First-principles data

PET-MAD-S 1.6 (machine-learned potential) predicts that L10 TiGa has a heat of formation of -0.54 eV per atom.
PBEsol predicts that ordered K<sub>0.5</sub>Na<sub>0.5</sub>Se<sub>3</sub>At (space group #146) has a lowest zone-centre optic mode frequency (negative when imaginary) of 11.72 cm^-1.
r²SCAN predicts that PdF4 (space group Fdd2) (+2.4% biaxial strain in the (001) plane, other dimensions held) has a calculated direct band gap of 1.264 eV.
MACE-MPA-0 (machine-learned potential) predicts that K<sub>3</sub>Ta<sub>2</sub>BiO<sub>9</sub> (space group #164) (+2.25% biaxial strain in (0001), no Poisson relaxation) has a lowest zone-centre optic mode frequency (negative when imaginary) of 73.45 cm^-1.